DFT results

[r²SCAN, for the best-conducting or the mean polarisation] V2Si (space group Pnma) (remark: above a zero of ε1 at 0.17 eV that is too damped to count): lowest plasmon resonance energy (max-conductivity or avg. polarization) = 20.99 eV
[PBEsol, for the best-conducting or the mean polarisation] orthorhombic Tb2GeSi (space group Amm2), wavelength: 633, thickness: 10 (remark: above a zero of ε1 at 1.29 eV that is too damped to count): lowest plasmon resonance energy (max-conductivity or avg. polarization) = 14.72 eV
[r²SCAN, for the best-conducting or the mean polarisation] rhombohedral intermetallic Y2Mn5Co12 (space group R-3m): lowest plasmon resonance energy (max-conductivity or avg. polarization) = 8.52 eV
[r²SCAN, for the best-conducting or the mean polarisation] Mo6Fe7 (space group R-3m): lowest plasmon resonance energy (max-conductivity or avg. polarization) = 10.05 eV